Q: What does SCAN give for Ca2Mg4AsBi3 [Cm, no. 8]?
A: The harmonic average of the effective mass of holes over crystal directions is 0.128 m₀.

Task: estimate the rev-vdW-DF2 result for Sn3PtSe8 [C2/m, no. 12] (biaxial ε∥ = +0.5%, (001) plane).
Answer: harmonic average of the effective mass of holes over crystal directions 0.301 m₀, energy relative to the unstrained structure 0.286 meV/atom and average in-plane stress (σxx + σyy)/2 (tensile > 0) 0.377 GPa

Q: What does DFT-PBEsol give for Li2PdBr4 [P4/mmm]?
A: The harmonic average of the effective mass of holes over crystal directions is 1.276 m₀.

Q: What does DFT (LDA) give for SnSi5C6 [P3m1, no. 156] (uniaxially strained by +2.4% along [0001])?
A: The harmonic average of the effective mass of holes over crystal directions is 0.564 m₀.

Q: What does DFT-PBEsol give for Ba3ZrTi2O9 [P4/mmm, no. 123] (biaxial ε∥ = -3%, (100) plane) (remark: doubtful)?
A: The harmonic average of the effective mass of holes over crystal directions is 1.236 m₀ and the energy relative to the unstrained structure is 29.71 meV/atom.

Task: estimate the RPBE+D3 result for MgZnSn2O6 [R3].
Answer: harmonic average of the effective mass of holes over crystal directions 2.062 m₀

Q: What does optB88-vdW give for I-AuBr?
A: The harmonic average of the effective mass of holes over crystal directions is 0.496 m₀.

Task: estimate the DFT-PBEsol result for ordered Cd0.4Zn0.6S0.8Se0.2 [R3m, no. 160] (pressure: 0.5 GPa).
Answer: harmonic average of the effective mass of holes over crystal directions 0.300 m₀

Task: estimate the BLYP result for Ca3SrNb2O9 [P-3m1, no. 164] (remark: doubtful).
Answer: harmonic average of the effective mass of holes over crystal directions 1.843 m₀

Task: estimate the DFT-PBEsol result for paraelectric LiTaO3 (biaxial ε∥ = +1.5%, (0001) plane) (remark: doubtful).
Answer: harmonic average of the effective mass of holes over crystal directions 0.817 m₀

Task: estimate the LAK result for MgCd2SnO4 [Amm2, no. 38] (uniaxially strained by -1% along [010]).
Answer: harmonic average of the effective mass of holes over crystal directions 0.650 m₀

Q: What does RPBE give for Mg2TiGeO6 [R3, no. 146]?
A: The harmonic average of the effective mass of holes over crystal directions is 1.751 m₀.

Task: estimate the DFT-PBE result for Cs2MnSnTe4 [Fddd] (+1.2% uniaxial strain along [010]).
Answer: harmonic average of the effective mass of holes over crystal directions 0.374 m₀, largest on-site spin moment 4.187 Bohr magnetons, energy relative to the unstrained structure 0.141 meV/atom and uniaxial stress σ (positive in tension) 0.106 GPa

Task: estimate the DFT-PBEsol result for ZrSnGe4Si2O16 [Cm] (-1.6% uniaxial strain along [001]).
Answer: harmonic average of the effective mass of holes over crystal directions 1.457 m₀, energy relative to the unstrained structure 2.408 meV/atom and uniaxial stress σ (positive in tension) -4.552 GPa

Q: What does revPBE give for YGaAl2N4 [P3m1] (on the lattice of InGaAl2N4)?
A: The harmonic average of the effective mass of holes over crystal directions is 0.814 m₀.

Q: What does DFT-r2SCAN give for trigonal K2GeF6 ([0001] axis strained by +1.5%, remaining dimensions unchanged) (remark: doubtful)?
A: The harmonic average of the effective mass of holes over crystal directions is 6.699 m₀.